First-principles data

Calculations on barium scandium tantalum oxide (Ba₂ScTaO₆) (P4/mmm, tetragonal) (-2.4% biaxial strain parallel to (001)) with DFT (PBE) yield a strain along the (001) plane normal of 1.659 %.
Calculations on cobalt nickel germanide (CoNi₂Ge₆) (I4/mmm, tetragonal) (+1% biaxial strain parallel to (001)) with DFT (PBE) yield a strain along the (001) plane normal of -1.109 %.
With DFT (PBE), we obtain for strontium calcium fluoride (SrCa₂F₆) (I4/mmm, tetragonal) (+2% biaxial strain parallel to (001)) a strain along the (001) plane normal of -1.060 %.
Calculations on tetragonal CaTiO₃ (-2% biaxial strain parallel to (001)) with DFT (PBE) yield a strain along the (001) plane normal of 1.345 %.
With DFT (PBE), we obtain for Na₄AsBr (I4/mmm, tetragonal) (-2% biaxial strain parallel to (001)) a strain along the (001) plane normal of 0.423 %.
With DFT (PBEsol), we obtain for barium titanium tantalum oxide (Ba₂TiTaO₆) (P4/mmm, tetragonal) (-0.5% biaxial strain parallel to (001)) a strain along the (001) plane normal of 0.322 %.
With DFT (PBEsol), we obtain for calcium palladium arsenide (CaPd₂As₂) (I4/mmm, tetragonal) (+1% biaxial strain parallel to (001)) a strain along the (001) plane normal of -1.115 %.
Calculations on stannite-type Cu₂ZnGeSe₄ (+2% biaxial strain parallel to (001)) with DFT (PBEsol) yield a strain along the (001) plane normal of -2.546 %.
With DFT (r2SCAN), we obtain for KLaZrTiO₆ (I4̄, tetragonal) (+3% biaxial strain parallel to (001)) a strain along the (001) plane normal of -1.896 %.
With DFT (PBE), we obtain for Mn₃Co₃Pt₂ intermetallic (P4mm, tetragonal) (-2% biaxial strain parallel to (001)) (remark: not the ground state) a strain along the (001) plane normal of 2.344 %.
With DFT (r2SCAN), we obtain for sodium manganese vanadium fluoride (NaMnVF₆) (P4₂nm, tetragonal) (+1% biaxial strain parallel to (001)) a strain along the (001) plane normal of -0.820 %.
With DFT (PBEsol), we obtain for platinum palladium nickel silicide (PtPd₂NiSi₄) (P4mm, tetragonal) (-3.6% biaxial strain parallel to (001)) a strain along the (001) plane normal of 3.483 %.
With DFT (r2SCAN), we obtain for ordered Ba₀.₅Sr₀.₅HfO₃ (P4/mmm, tetragonal) (+1.5% biaxial strain parallel to (001)) a strain along the (001) plane normal of -0.680 %.
Calculations on Ba2ZrTiO6 (P4/mmm) (+0.75% biaxial strain in the (001) plane) with DFT (PBE) yield a strain along the (001) plane normal of -0.458 %.
Calculations on CuAu-I ordered InGaAs2 (P-4m2) (+1.6% biaxial strain in the (001) plane) with DFT (r2SCAN) yield a strain along the (001) plane normal of -1.540 %.
Calculations on tetragonal Fe2As (P4/nmm) (+1.5% biaxial strain in the (001) plane) with DFT (PBE) yield a strain along the (001) plane normal of -1.170 %.
With DFT (PBE), we obtain for FePtNi₃ intermetallic (I4mm, tetragonal) (-1% biaxial strain parallel to (001)) a strain along the (001) plane normal of 1.247 %.
With DFT (PBEsol), we obtain for tetragonal BaFe₂As₂ (I4/mmm, tetragonal) (+2% biaxial strain parallel to (001)) a strain along the (001) plane normal of -2.634 %.
Calculations on ordered Cd₀.₂Zn₀.₈Se (I4̄m2, tetragonal) (-1.2% biaxial strain parallel to (001)) with DFT (PBE) yield a strain along the (001) plane normal of 1.407 %.
Calculations on tetragonal TiRh (+2.4% biaxial strain parallel to (001)) with DFT (r2SCAN) yield a strain along the (001) plane normal of -3.683 %.
With PBE+D3(BJ), we obtain for FeS (P4/nmm) (-0.8% biaxial strain in the (001) plane) a strain along the (001) plane normal of 0.845 %.
Calculations on lead cadmium fluoride (PbCd₂F₆) (I4/mmm, tetragonal) (+1.5% biaxial strain parallel to (001)) with DFT (PBE) yield a strain along the (001) plane normal of -1.096 %.
With DFT (PBE), we obtain for BaMnGe (P4/nmm) (-0.8% biaxial strain in the (001) plane) a strain along the (001) plane normal of 1.290 %.
With DFT (PBE), we obtain for Co₄NiAl₅ intermetallic (P4/m, tetragonal) (-1.2% biaxial strain parallel to (001)) a strain along the (001) plane normal of 1.721 %.